First-principles data

## β-ZrF4(100) with one added ZrF4 unit, reaction Zr* + 4 F* + en(g) → ZrF4(en)(g) (en = ethylenediamine) at the added Zr atom (originally bonded to 6 F), simulation cell with a 1.54 nm² cross-section parallel to the surface
ωB97M-V//r2SCAN+rVV10 results
remark: not checked against measurements
overall reaction energy per atom removed: 0.14 eV

## fluorinated monoclinic HfO2(-111), with 18.3 F per nm², reaction Hf* + 4 F* + 2 Hhfac(g) → Hf vacancy + HfF2(hfac)2(g) + 2 HF(g) at a top Hf atom (originally bonded to 6 F; already out on the surface, 6.3 Å from its lattice site), in a rebuilt form of the surface, 1.31 nm² cell
r2SCAN+rVV10 results
remark: this method missed its lab check on which materials etch; the surface has many rebuilt forms, and lower ones may exist; the surface is metastable, as it has a lower form
overall reaction energy per atom removed: 2.07 eV

## GaF3(01-12) at its fivefold site, reaction Ga* + 3 F* + 2 Htfac(g) → Ga vacancy + GaF(tfac)2(g) + 2 HF(g) (tfac = trifluoroacetylacetonate) at a top Ga atom (originally bonded to 5 F), 2.01 nm² cell
RPBE//r2SCAN+rVV10 results
remark: r2SCAN+rVV10 missed its lab check on which materials etch
overall reaction energy per atom removed: 1.91 eV

## α-AlF3(01-12) at its sixfold site, reaction Al* + 3 F* + 2 Hhfac(g) → Al vacancy + AlF(hfac)2(g) + 2 HF(g) at a top Al atom (originally bonded to 6 F), 1.92 nm² cell
ωB97M-V//r2SCAN+rVV10 results
remark: r2SCAN+rVV10 missed its lab check on which materials etch
overall reaction energy per atom removed: 4.44 eV

## SnF4 in its bulk form (I4/mmm), etch reaction SnF4(s) + CF3COOH(g) → SnF3(CF3COO)(g) + HF(g)
rev-vdW-DF2//r2SCAN+rVV10 results
remark: only r2SCAN+rVV10 has a lab check's verdict
overall reaction energy per atom removed: 1.44 eV

## bulk HfF4 (C2/c), etch reaction HfF4(s) + 3 NH3(g) → HfF(NH2)3(g) + 3 HF(g)
ωB97M-V//r2SCAN+rVV10 results
remark: only r2SCAN+rVV10 has a lab check's verdict
overall reaction energy per atom removed: 6.30 eV

## hexacoordinate site on the (100) face of ScF3, reaction Sc* + 3 F* + HNMe2(g) → Sc vacancy + ScF2(NMe2)(g) + HF(g) at a top Sc atom (originally bonded to 6 F), simulation cell with a 1.62 nm² cross-section parallel to the surface
r2SCAN+rVV10 results
remark: this method missed its lab check on which materials etch; includes a rearrangement of the surface; the vacancy's form may be peculiar to r2SCAN+rVV10
overall reaction energy per atom removed: 5.79 eV